| Crystal | Symmetry | Method | Result |
|---|---|---|---|
| Y$_{5}$Os$_{2}$O$_{12}$ | C2/m | r²SCAN | bulk modulus B 174 GPa |
| GaNb$_{3}$N$_{4}$ | Pm$\bar{3}$m | GGA-PBEsol | net magnetic moment μ 0.00 μB/atom |
| MgZr$_{5}$N$_{6}$ | C2/m | r2SCAN+rVV10 | ρ 6.66 g/cm3; formation energy with respect to competing phases 17 meV per atom; cohesive energy (E$_{coh}$) 6.96 eV per atom; DOS at E$_{F}$ 0.26 per eV per atom |
| In$_{2}$AlN$_{3}$ | Cmc2$_{1}$ | r²SCAN | fully quasi-harmonic mean linear thermal expansivity at T = 300 K computed with r2SCAN 3.8 ppm/°C; proportion of the positive part of the thermal expansion coefficient α at 300 K cancelled by phonons with Grüneisen parameter γ < 0, from the r2SCAN functional 3 % |